formula  space group  case  theory  remark  defect formation energy [eV]
Ni2Ge (dinickel germanide)  P-62m  neutral Ge vacancy (V_Ge) (site 1 of 2), Ge-rich limit, 27-atom supercell  SCAN+rVV10  doubtful: it includes the strain energy of another functional's geometry  3.1
Ti6CoS2  P31m  neutral S vacancy (V_S), supercell size: 27 atoms, reference: pure elements  PBEsol  -  5.0
BaPtIn5  P4/mmm  neutral In vacancy (V_In) (3-fold site), supercell size: 28 atoms, reference: pure elements  r2SCAN  -  0.9
TlAu3O6  C2/m  neutral Tl interstitial (Tl_i), supercell size: 30 atoms, reference: pure elements  r2SCAN+rVV10  -  2.5
CuSnSbSe3  P21/m  neutral Sn interstitial (Sn_i), supercell size: 24 atoms, reference: pure elements  rev-vdW-DF2  doubtful: it includes the strain energy of another functional's geometry  0.7
Mo2Ru3Co3  P-6m2  neutral Co vacancy, 24-atom cell, from the pure elements  SevenNet-0 (machine-learned potential)  -  2.0
Ta7NbN4  P3m1  neutral Ta vacancy (site 5 of 7), 48-atom cell, from the pure elements  r2SCAN  -  2.3
InAl3PAs3  P3m1  neutral H at an interstitial site (H_i), supercell size: 48 atoms, reference: pure elements  MACE-MPA-0 (machine-learned potential)  -  1.2